rhombohedral InGaO$_3$ (0001) (space group No. 148), film 14.0 angstroms in thickness by LDA → EA 4.58 eV
rhombohedral copper indium selenide (11$\bar{2}$0) (space group No. 160), film 8.2 angstroms in thickness by GGA-PBEsol → EA 4.51 eV [observed: CuInSe2 (I-42d): electron affinity = 4.58 eV]
trigonal ordered Cd$_{0.5}$Zn$_{0.5}$S (11$\bar{2}$0) (space group No. 156), film 7.9 angstroms in thickness by PBE+D3(BJ) → EA 3.87 eV
BiSbSe$_2$Te, neutral vacancy on the Se sublattice (next to 2 Bi and 1 Sb) in a sheet, simulation box of 20 atoms by GGA-PBE → EA 4.58 eV